Calculated properties

Formula & Space group & System & Functional & Remark & Result \\
\hline
eitelite Na2MgC2O6 & - & Hg incorporated on the Na sublattice (HgNa), 1 in 8 & r2SCAN meta-GGA & - & total spin moment ms of the cell 0.999 μB; maximum local spin moment 0.421 μB \\
barium zirconium tin oxide (Ba2ZrSnO6) & Fm-3m, no. 225 & neutral antisite Zr on the Ba sublattice (ZrBa), 40-atom cell & DFT (PBEsol) & doubtful & total spin moment ms of the cell 1.924 μB \\
Ba2SrTi3O9 & Amm2 & neutral O vacancy (site 1 of 6), 30-atom cell & PBE+U & - & total spin moment ms of the cell 2 μB; maximum local spin moment 0.328 μB \\
potassium tin chloride (KSn2Cl5) & I4/mcm, no. 140 & In incorporated on the Sn sublattice (InSn), 25% In & r2SCAN meta-GGA & - & total spin moment ms of the cell 1 μB; maximum local spin moment 0.270 μB \\
In2SeS & P3m1, no. 156 & neutral In vacancy (VIn) (site 3 of 4), 32-atom cell & DFT-LDA & doubtful & total spin moment ms of the cell 0.000 μB; maximum local spin moment 0.000 μB \\
cadmium zinc sulfide (CdZnS2) & P3m1, no. 156 & N incorporated on the S sublattice (NS) (next to 3 Cd and 1 Zn), 25% N & PBE+U & doubtful: the moment doesn't fit the electron count, so bands are partly filled on this k-mesh & total spin moment ms of the cell 0.718 μB; maximum local spin moment 0.480 μB \\
indium gallium nitride (InGa2N3) & I-4m2, no. 119 & neutral interstitial N (N_i), under +2% of biaxial strain in the (001) plane (on the ordered crystal's own axes), 30-atom cell & DFT (PBEsol) & - & total spin moment ms of the cell 0.926 μB; maximum local spin moment 0.250 μB \\
barium tungsten oxide (BaWO4) & C2/c, no. 15 & Cl incorporated on the O sublattice (ClO), 1 in 16 & r2SCAN meta-GGA & - & total spin moment ms of the cell 1.001 μB; maximum local spin moment 0.702 μB \\
BiSbTe3 & - & neutral antisite Te on the Sb sublattice (TeSb) in a sheet, 20-atom cell & DFT (PBEsol) & doubtful & total spin moment ms of the cell 0.333 μB; maximum local spin moment 0.079 μB \\
LaBiFe2O6 & R3 & Ni substituting for Fe (site 2 of 2), 1 in 6 & r2SCAN meta-GGA & - & total spin moment ms of the cell 2 μB; maximum local spin moment 3.956 μB \\
Ga3P2As & I-4m2, no. 119 & neutral Ga vacancy (VGa) (next to 4 P), 30-atom cell & PBEsol0 & doubtful & total spin moment ms of the cell 0.249 μB; maximum local spin moment 0.019 μB \\
lanthanum tantalum oxide (LaTaO4) & Cmc21, no. 36 & N incorporated on the O sublattice (NO) (site 2 of 4), 1 in 16 & DFT (PBEsol) & - & total spin moment ms of the cell 1 μB \\
B2 CoFe & Pm-3m, no. 221 & Mn incorporated on the Fe sublattice (MnFe), 1 in 16 & DFT (PBE) & - & total spin moment ms of the cell 73.78 μB; maximum local spin moment 3.111 μB \\
Hf2S3Se & - & neutral S vacancy (VS) (site 1 of 3) in a sheet, 36-atom cell & DFT-LDA & doubtful: the moment doesn't fit the electron count, so bands are partly filled on this k-mesh & total spin moment ms of the cell 0.755 μB; maximum local spin moment 0.058 μB \\
wurtzite BN & - & neutral B vacancy (VB), 48-atom cell & optB86b-vdW & - & total spin moment ms of the cell 3 μB; maximum local spin moment 0.430 μB \\
indium gallium aluminum phosphide (In2GaAlP4) & P3m1, no. 156 & Fe incorporated on the Ga sublattice (FeGa), 1 in 4 & DFT (PBE) & doubtful: the moment doesn't fit the electron count, so bands are partly filled on this k-mesh & total spin moment ms of the cell 4.708 μB; maximum local spin moment 3.295 μB \\
AgO4I & I-42m, no. 121 & S incorporated on the I sublattice (SI), 1 in 4 & PBE+D3(BJ) & doubtful & total spin moment ms of the cell 0.999 μB; maximum local spin moment 0.136 μB \\
potassium tantalum niobium oxide (K3TaNb2O9) & Cm, no. 8 & N incorporated on the O sublattice (NO) (site 6 of 6), 11.1% N & DFT (PBE) & - & total spin moment ms of the cell 1 μB; maximum local spin moment 0.574 μB \\
4H-ZnS & P63mc & P substituting for S (site 2 of 2), 1 in 16 & DFT (PBEsol) & doubtful: the moment doesn't fit the electron count, so bands are partly filled on this k-mesh & total spin moment ms of the cell 0.563 μB; maximum local spin moment 0.119 μB \\
hafnium zirconium selenide (HfZrSe4) & P-3m1, no. 164 & Nb incorporated on the Hf sublattice (NbHf), under +1.5% of biaxial strain in the (0001) plane, 1 in 4 & DFT (PBE) & doubtful & total spin moment ms of the cell 0.000 μB; maximum local spin moment 0.000 μB \\
sulvanite-type Cu3TaS4 & - & Co incorporated on the Cu sublattice (CoCu), 1 in 12 & DFT (PBEsol) & - & total spin moment ms of the cell 2 μB; maximum local spin moment 1.511 μB \\
zirconium titanium sulfide (ZrTiS4) & Pmmn, no. 59 & Fe incorporated on the Ti sublattice (FeTi), 1 in 4 & DFT (PBE) & - & total spin moment ms of the cell 4 μB; maximum local spin moment 2.799 μB \\
cadmium mercury sulfide (Cd5HgS6) & Pm, no. 6 & neutral Cd vacancy (VCd) (site 3 of 5), 24-atom cell & DFT (PBEsol) & doubtful & total spin moment ms of the cell 0.140 μB; maximum local spin moment 0.034 μB \\
TaSbO5 & C2/m, no. 12 & neutral Ta vacancy (VTa), 28-atom cell & DFT (PBE) & doubtful: the moment doesn't fit the electron count, so bands are partly filled on this k-mesh & total spin moment ms of the cell 4.867 μB; maximum local spin moment 0.840 μB \\